[scalar-relativistic r2SCAN] isolated system of one neutral germanium atom and one neutral arsenic atom, ΔE = E_pair − ΣE_atom, lowest electronic state identified (remark: not checked against measurements): interaction energy (0.6 Å apart) = 935.0 eV, interaction energy (0.7 Å apart) = 543.2 eV, interaction energy (0.8 Å apart) = 304.8 eV, interaction energy (0.9 Å apart) = 178.1 eV, interaction energy (1 Å apart) = 108.3 eV, interaction energy (1.1 Å apart) = 67.57 eV
[transition-state theory on optB88-vdW//r2SCAN+rVV10] bare W(110), reaction [S]* + HfCp2Cl2 → Cl* + [S]Hf(C5H5)2Cl* (HfCp2Cl2 = dichlorobis(cyclopentadienyl)hafnium) at a full inhibitor layer of butanethiol (bound by BuSH → C4H9* + S* + ½ H2; 2.7 per nm²), 1.48 nm² cell, gas at 10 Pa (remark: not checked against measurements; from a constrained structure, not a true saddle; with estimated vibrations): log10 of the rate constant of the reaction from the adsorbed state in s⁻¹ (250 °C) = 2.5
[LAK on r2SCAN geometries] amorphous InGaZnO_x (In/Ga/Zn molar ratio 2/1/1), Ga atom (bonded to 5 O; 3.91 Å from the defect) at an O vacancy holding one H (charge +1; as H on metal; the missing O was bonded to 4 In; nearest metals In at 2.0 Å, In at 2.3 Å, In at 2.5 Å, In at 2.7 Å and In at 3.6 Å) (remark: such values missed their lab check; a learned potential made the glass): quadrupole coupling C_Q of ⁷¹Ga = 9.8 MHz
[r2SCAN] a-InGaZnO4 (cooling rate 3 K/ps), H atom (of a hydroxyl; nearest O at 0.968 and 2.46 Å; its O has Zn at 1.96 Å (which has 4 O), Zn at 2.01 Å (5 O)) at an O vacancy holding two H (charge +2; as one H on metal and a hydroxyl; the missing O was bonded to 1 In, 1 Ga and 1 Zn; nearest metals In at 2.0 Å, Ga at 2.0 Å, Zn at 2.5 Å, Zn at 2.9 Å and Ga at 2.9 Å) (remark: such values missed their lab check, which had only other elements; a learned potential made the glass): quadrupole coupling C_Q of ²H = 0.295 MHz, field-gradient asymmetry η = 0.02